oxygen interstitial defect in amorphous In-Ga-Zn oxide of metal composition In:Ga:Zn = 1:1:4, at a site where it rests at charge 0 as a peroxide ion, with O bonded to Ga at 1.87 Å, Zn at 2.01 Å, and O bonded to In at 2.10 Å, Ga at 2.16 Å by HSE06 (remark: a learned potential made the glass; not checked against measurements, and a related check on crystals missed; one site in one model; includes a lasting rearrangement of the glass) → transition level above valence band (0/-2) 0.81 eV
γ-InSe (R3m), interstitial F by DD-RSH-CAM + a hydrogenic model with r2SCAN's band mass (remark: a lower state may be missing; this method missed its lab check) → transition level above valence band (0/-1) 0.04 eV, transition level below conduction band (0/-1) 1.41 eV
magnesium monoxide (Fm-3m), Mn interstitial defect by HSE06 (remark: a lower state may be missing; less sure for a partly filled d or f shell; the host's gap may be too narrow; this method missed its lab check) → transition level above valence band (+3/+2) 1.84 eV, transition level below conduction band (+3/+2) 4.70 eV, transition level above valence band (+2/+1) 3.24 eV, transition level below conduction band (+2/+1) 3.30 eV, transition level above valence band (+1/0) 5.67 eV, transition level below conduction band (+1/0) 0.86 eV
nitrogen incorporated in place of oxygen in an amorphous Ga-Zn-O network (Ga-to-Zn ratio of 5 to 1), site: O, original bonds: O–Ga 1.79 Å, O–Ga 1.88 Å, O–Ga 1.91 Å by HSE06 (remark: a learned potential made the glass; not checked against measurements, and a related check on crystals missed; one site in one model) → transition level above valence band (+1/-1) 1.48 eV
β-Ga2O3 (C2/m), vacancy of O next to interstitial H, on the O site with 3 Ga neighbours at a mean 1.91 Å, net spin 1 μB at charge +2 and 0 μB at charge +1, in a metastable form at charge +1 by HSE06 (remark: one charge is never the lowest (negative U); the pair isn't bound at some charges) → transition level above valence band (+2/+1) 2.17 eV, transition level below conduction band (+2/+1) 2.04 eV
As_Se in free-standing monolayer 1T-ZrSe2 by r2SCAN+rVV10 (remark: a shallow level, mostly set by the cell's size; depends on the cell's size; one charge is never the lowest in HSE06 (negative U); such values missed their lab check) → transition level above valence band (0/-1) 0.19 eV, transition level below conduction band (0/-1) 0.65 eV, transition level relative to the vacuum level (0/-1) -5.80 eV
CuAu-I AlAs2Ga, Zr substituting for Al, alloy with ordered site occupancies by r2SCAN with HSE06 band edges (remark: less sure for a partly filled d or f shell; this method missed its lab check) → transition level above valence band (+1/0) 1.24 eV, transition level below conduction band (+1/0) 0.61 eV
Te_S in free-standing monolayer 1T-SnS2 by dielectric-dependent range-separated hybrid r2SCAN (remark: such values missed their lab check) → transition level above valence band (+2/0) 0.83 eV, transition level below conduction band (+2/0) 2.75 eV, transition level relative to the vacuum level (+2/0) -7.20 eV
sapphire (aluminum(III) oxide), F–Mg defect pair (F_O–Mg_Al), ground-state configuration in each charge state by HSE06 (remark: not checked against measurements) → transition level above valence band (+1/0) 0.30 eV, pressure coefficient of the transition level's height above the valence band (+1/0) -7 meV/GPa, pressure coefficient of the transition level's depth below the conduction band (+1/0) 58 meV/GPa
YAl3N4 (Cm), W on Al's site, an ordered alloy, on the 2a site with 4 N neighbours at a mean 1.96 Å by DD-RSH-CAM (remark: not converged with the cell's size; spin-orbit coupling matters here, and is left out; less sure for a partly filled d or f shell) → transition level above valence band (0/-1) 3.70 eV, transition level below conduction band (0/-1) 0.57 eV
nitrogen incorporated in place of oxygen in an amorphous In-Zn-O network (In-to-Zn ratio of 1 to 5), site: O, original first shell: 3 Zn at 1.96/1.98/2.00 Å + 1 In at 2.23 Å by HSE06 (remark: a learned potential made the glass; not checked against measurements, and a related check on crystals missed; one site in one model) → transition level above valence band (+1/-1) 1.20 eV
substitutional OH at the S site in a freestanding GaS monolayer by rev-vdW-DF2 (remark: such values missed their lab check) → transition level above valence band (+1/0) 1.50 eV, transition level below conduction band (+1/0) 0.92 eV, transition level relative to the vacuum level (+1/0) -4.94 eV, transition level above valence band (0/-1) 1.70 eV, transition level below conduction band (0/-1) 0.73 eV, transition level relative to the vacuum level (0/-1) -4.74 eV
α-germanium, Ga–vacancy defect pair (Ga_Ge–V_Ge), total spin moment of 1 μB in the -2 charge state and 0 μB in the -3 charge state by DD-r2SCAN (remark: depends on the cell's size) → transition level above valence band (-2/-3) 0.57 eV, transition level below conduction band (-2/-3) 0.14 eV
free-standing puckered SnSe ML with Bi at one Se site by r2SCAN+rVV10 (remark: such values missed their lab check) → transition level above valence band (+1/0) 0.20 eV, transition level below conduction band (+1/0) 1.19 eV, transition level relative to the vacuum level (+1/0) -4.46 eV, transition level above valence band (0/-1) 0.53 eV, transition level below conduction band (0/-1) 0.86 eV, transition level relative to the vacuum level (0/-1) -4.12 eV
free-standing puckered GeS ML with Zn at one Ge site by r2SCAN+rVV10+SOC (remark: an unsure charge correction; such values missed their lab check) → transition level above valence band (-1/-2) 2.50 eV, transition level below conduction band (-1/-2) -0.54 eV, transition level relative to the vacuum level (-1/-2) -2.84 eV
interstitial S inside the layer in free-standing monolayer 2H-WS2 by dielectric-dependent range-separated hybrid r2SCAN (remark: the same atoms are lower as another defect; a charge is only barely stable; such values missed their lab check) → transition level above valence band (+2/+1) 0.01 eV, transition level below conduction band (+2/+1) 2.92 eV, transition level relative to the vacuum level (+2/+1) -6.42 eV, transition level above valence band (-1/-2) 2.89 eV, transition level below conduction band (-1/-2) 0.03 eV, transition level relative to the vacuum level (-1/-2) -3.54 eV
diamond cubic elemental silicon (Fd-3m), vanadium interstitial defect, total spin moment of 4 μB in the +1 charge state and 5 μB in the 0 charge state by DD-r2SCAN (remark: the spin is unsure; this level is far from its measurements) → transition level above valence band (+1/0) 0.86 eV, transition level below conduction band (+1/0) 0.29 eV
molybdenite (moly disulfide) (P63/mmc), Mn interstitial defect by r2SCAN+rVV10 with HSE06 band edges (remark: not converged with the cell's size; a lower state may be missing; less sure for a partly filled d or f shell; a charge may not be stable) → transition level above valence band (0/-2) 1.42 eV, transition level below conduction band (0/-2) 0.05 eV
c-boron nitride, Mo interstitial defect by r2SCAN with HSE06 band edges (remark: a lower state may be missing; less sure for a partly filled d or f shell; an unsure finite-size correction; the host's gap may be too narrow) → transition level above valence band (+3/+2) 1.66 eV, transition level below conduction band (+3/+2) 4.13 eV
substitutional defect Nb_Mo in an unsupported MoSi2N4 sheet one monolayer thick by dielectric-dependent range-separated hybrid r2SCAN (remark: depends on the cell's size; such values missed their lab check) → transition level above valence band (+1/0) 0.13 eV, transition level below conduction band (+1/0) 2.72 eV, transition level relative to the vacuum level (+1/0) -5.89 eV
cubic diindium trioxide, N interstitial defect by DD-RSH-CAM (remark: a lower state may be missing; a charge may not be stable; the host's gap may be too wide; this method missed its lab check) → transition level above valence band (+2/+1) 2.96 eV, transition level below conduction band (+2/+1) 0.72 eV, transition level above valence band (+1/0) 3.18 eV, transition level below conduction band (+1/0) 0.50 eV
oxygen ad-atom on a single freestanding sheet of 2H-phase MoTe2 by r2SCAN+rVV10 (remark: the same atoms are lower as another defect; such values missed their lab check) → transition level above valence band (0/-1) 1.35 eV, transition level below conduction band (0/-1) -0.18 eV, transition level relative to the vacuum level (0/-1) -3.72 eV
α-trisilicon tetranitride, B interstitial defect by DD-RSH-CAM (remark: a lower state may be missing; a charge may not be stable; an unsure finite-size correction; the carriers may be the host's own; this method missed its lab check) → transition level above valence band (-3/-5) 7.08 eV, transition level below conduction band (-3/-5) 0.17 eV
Al7GaN8 (Cm), W interstitial defect, alloy with ordered site occupancies by r2SCAN with HSE06 band edges (remark: a lower state may be missing; spin-orbit coupling matters here, and is left out; less sure for a partly filled d or f shell; an unsure finite-size correction; the host's gap may be too narrow) → transition level above valence band (+4/+3) 1.31 eV, transition level below conduction band (+4/+3) 3.92 eV, transition level above valence band (+3/+2) 2.13 eV, transition level below conduction band (+3/+2) 3.10 eV